Computed values

Within optB88-vdW//rev-vdW-DF2, NiCp(NO) adsorbed on Ni/Si-terminated NiSi(111) precovered with 2.6 N(CH3)2 per nm² (1.16 nm² cell) (remark: the same calculation in rev-vdW-DF2 missed its lab check on clean surfaces; the layer rearranges into a higher form than its reference, and a lower one may exist; an adsorbed state may be short-lived) is found to have an adsorbate binding energy (negative = attractive) of -2.25 eV and a ΔΔE_ads vs. clean surface (positive = weaker binding) of 0.61 eV.